Computed values

formula; system; theory; nearest-neighbour La–Si distance, charge state +5 [Å]; displacement of La from the lattice site in charge state +5 [Å]; nearest-neighbour La–C distance, charge state +4 [Å]; displacement of La from the lattice site in charge state +4 [Å]; nearest-neighbour La–Si distance, charge state +3 [Å]; displacement of La from the lattice site in charge state +3 [Å]
3C-SiC; lanthanum at the carbon position; HSE06 hybrid DFT; 2.63; 0.30; 2.63; 0.55; 2.52; 0.93